DFT results

one-shot HSE06 on r2SCAN+rVV10 orbitals and geometries gives a Pca2_1 Hf$_{0.5}$Zr$_{0.5}$O$_{2}$ (001) slab in vacuum (6 cation layers) (polar axis c, Hf and Zr in alternate planes, with 1 × (O replaced by N on the positive face and H⁺ added on the negative face) per 26 Å² cell) (remark: not checked against measurements; rough, as the bare film leaves this phase) a surface charge-pair formation energy E$_{f}$ with respect to the clean film (per pair, NH$_{3}$ in, H$_{2}$O out, favorable if negative) of 3.063 eV.